Calculated properties

## H-terminated Si(001)-(2×1), band of the bend of GeH bonded to Ge and two Si (4 modes per cell) at the reacting site before the step BH3(g) + H* → BH2* + H2(g) (at a surface Ge atom next to Ge), cell area 2.4 nm²
DFT-PBEsol results
intensity-weighted centroid of the harmonic frequencies: 544 1/cm